Computed values

We ran B3LYP-D4/C-PCM with no outer waters on aqueous [Pt(C10H12N2O8)]²⁻ (square planar, singlet, ligand bound by 2 amine N and 2 carboxyl O; ligand, in any protonation state: ethylenediaminetetraacetate) and found that its vibrational zero-point energy is 625.9 kJ mol⁻¹ and its coordination number of Pt is 4.
When the aqueous [Cu(C$_6$H$_4$N$_3$)$_2$]⁻ ion (linear, singlet, ligand bound by 2 ring N; ligand, in any protonation state: benzotriazole) is calculated with B3LYP-D4/C-PCM with no outer waters, the vibrational zero-point energy is 499.7 kJ mol⁻¹ and the coordination number of Cu is 2.